Calculated properties

Bi3Pt2Mg8 (Cmmm)
functional: PBEsol
atomic volume: 23.4 A^3/atom